Simulation summary

hydroxylated monoclinic HfO2(-111) with 2.3 terminal OH, 2.3 bridging OH and 2.3 H2O per nm², with TiCl4 adsorbed, molecular adsorbate, areal density 0.76 nm⁻²
functional: r²SCAN+rVV10
remark: partly dissociated, with a bond stretched by over 18%; a bond of the surface opens
Q_Bader(adsorbate), net: -0.45 e
adsorption-induced vacuum level shift: 0.86 eV

CH3NH adsorbed on Mo(111)
functional: rev-vdW-DF2
adsorbate net charge from Bader charge analysis: -0.53 e
work function change upon adsorption at one adsorbate per 1.2 nm²: -0.33 eV
top harmonic vibrational frequency of the adsorbed species: 3309 cm-1

NH2 adsorbed on α-cristobalite SiO2(101) with 4.9 F per nm², molecular adsorbate, areal density 0.61 nm⁻²
functional: r²SCAN+rVV10
Q_Bader(adsorbate), net: 0.01 e
adsorption-induced vacuum level shift: -0.31 eV
absolute value of the Hirshfeld magnetic moment on the adsorbate: 0.97 μ_B

NiCp2 adsorbed on Ir(111), with a quarter layer of O in fcc hollows (2×2), molecular adsorbate, areal density 0.98 nm⁻²
functional: r²SCAN+rVV10
remark: partly dissociated, with a bond stretched by over 18%
Q_Bader(adsorbate), net: 0.44 e
ΔWF on adsorption: -1.59 eV
absolute value of the Hirshfeld magnetic moment on the adsorbate: 1.06 μ_B